Calculations on the (11-20) surface of InGaPSb in P3m1 (4.3 Å film) with PBE+D3(BJ) yield an electron affinity of 3.61 eV.
With DFT (PBE), we obtain for an ordered MoAs0.5P0.5(100) slab in Pmn2_1 (6.6-Å-thick slab) a mean nearest-neighbour (NN) spacing of 2.408 Å, a slab thickness between the outermost nuclei of 5.177 Å and a smallest interatomic separation of 2.317 Å.
Calculations on a neutral Se vacancy (site 4 of 4) in a sheet of TaMo3Se8 (36-atom cell) with GFN1-xTB (tight binding) yield a mean density of states in a window of roughly ±0.4 eV centred on EF of 0.432 states/eV per atom.
With DFT (PBE), we obtain for a LiCu3(100) slab in I4/mmm (7.3-Å-thick slab) a mean nearest-neighbour (NN) spacing of 2.500 Å, a slab thickness between the outermost nuclei of 6.012 Å and a smallest interatomic separation of 2.450 Å.
Calculations on a sheet of TlF with DFT (PBE) yield a valence band maximum below the vacuum level of 5.68 eV.
With PBE+D3(BJ), we obtain for a nanosheet of TiSSe in P3m1 (1 layer thick) a mean nearest-neighbour (NN) spacing of 2.454 Å, a distance between the outermost atomic planes of 2.994 Å and a unit-cell parameter a of 3.425 Å.
Calculations on a nanosheet of SnBeS2 in Cm (thickness of 3 layers) with PBE+D3(BJ) yield a cleavage energy of 0.46 J m-2.
Calculations on a delta′-niobium mononitride(11-20) slab (8.9-Å-thick slab) with DFT (PBE) yield a mean density of states in a window of roughly ±0.2 eV centred on EF of 0.411 states/eV per atom.
Calculations on an In dopant on a Cd site (next to 1 S and 3 Se) in Cd4SSe2Te in P3m1 (1 in every 16 substituted) with PBE+D3(BJ) yield a substitution energy of 0.73 eV.
Calculations on a FeCoNi(100) slab in I4mm (3.7-Å-thick slab) with DFT (PBEsol) yield a work function of 4.43 eV.
Calculations on a Zr3Ta2C5(100) slab in R-3m (11.2-Å-thick slab) with r2SCAN meta-GGA yield a work function of 4.67 eV.
With DFT (PBEsol), we obtain for the (110) surface of rock-salt InN in Fm-3m (16.5 Å film) a surface formation energy of 1.68 J m-2.
With DFT-LDA, we obtain for an ordered HgSe0.5Te0.5(11-20) slab in P3m1 (6.6-Å-thick slab) a mean nearest-neighbour (NN) spacing of 2.631 Å, a slab thickness between the outermost nuclei of 4.937 Å and a smallest interatomic separation of 2.571 Å.
Calculations on PdNiGe2 in Pmn21 with DFT (PBEsol) yield a unit-cell parameter a of 3.515 Å, a b of 5.537 Å, a c of 5.977 Å, a mass density of 8.860 g/cm^3, a mean nearest-neighbour (NN) spacing of 2.405 Å and a smallest interatomic separation of 2.397 Å.
Calculations on the (001) surface of alpha-cristobalite SiO2 in P41212 (8.8 Å film) with DFT (PBE) yield a calculated band-gap energy of 3.59 eV. In the lab, bulk SiO2 (phase not stated) shows a band gap of 8.95 eV.
With DFT-LDA, we obtain for MgIn2TiN4 in P-6m2 a calculated widest band gap in the vicinity of the Fermi level of 0.400 eV and a calculated HOMO-LUMO gap of 0.400 eV.
With DFT (PBEsol), we obtain for Hf substituting for Pa in PaPt3 in P63/mmc (1 in 6) a mean density of states in a window of roughly ±0.4 eV centred on EF of 0.503 states/eV per atom.
Calculations on a ScAg2(110) slab in I4/mmm (12.6-Å-thick slab) with DFT (PBE) yield a surface formation energy of 1.07 J m-2.
With DFT-LDA, we obtain for Co4HfZrSi4 in Cmmm a mean density of states in a window of roughly ±0.4 eV centred on EF of 0.550 states/eV per atom.
With revPBE+D3(BJ), we obtain for Ge2SnSiO8 in P1 (remark: doubtful: it includes the strain energy of another functional's geometry) an energy of mixing ΔE_mix (reference states: GeSiO4 and GeSnO4, both in space group C2) of -2.794 meV per atom.
With DFT (PBE), we obtain for a NiCoSi4(11-20) slab in R-3m (7.6-Å-thick slab) a mean nearest-neighbour (NN) spacing of 2.322 Å, a slab thickness between the outermost nuclei of 5.845 Å and a smallest interatomic separation of 2.293 Å.
With DFT (PBE), we obtain for the (110) surface of V2N in I41/amd (4.2 Å film) a calculated band-gap energy of 0.00 eV.
Calculations on ZrTi2TaVN5 in Imm2 with DFT (PBE) (remark: doubtful: the cell and its end members may not have kept one structure) yield an energy of mixing ΔE_mix (reference states: ZrTi2V2N5 and ZrTi2Ta2N5, both in space group Immm) of -9.415 meV per atom.
Calculations on a Tl dopant on a Cd site (next to 3 S and 1 Te) in Cd2MgZnS3Te in Pm (1 in every 8 substituted) with PBE+D3(BJ) (remark: doubtful: it includes the strain energy of another functional's geometry) yield a substitution energy of 1.42 eV.